r2SCAN on HSE06 geometries predicts that a vacancy–S defect pair (V_Ga–S_N) in GaN (charge -1, spin 1/2, about C1 symmetry, nucleus: Ga with 4 N at 1.93 to 1.95 Å, 1.93 Å from the atom with the most spin) has a quadrupole coupling eQVzz/h of ⁶⁹Ga of 11.4 MHz and a net spin on the atom (in its Voronoi cell) of -0.007 electrons.